crystal & space group & system & observed & theory & mean electron effective mass [m_e] \\
\hline
tetragonal BTO & P4mm, tetragonal & lattice fixed to that of PbTiO₃ & BaTiO3 (P4mm): electron mass 6.5 m_e (n-type) & GLLB-SC & 0.79 \\